First-principles data

According to GGA-PBEsol, a Bi-on-Hf substitution (Bi_Hf) in m-HfO2 (1 in 8) has a net spin moment of the cell of 1 μB and a largest spin moment on one atom of 0.278 μB.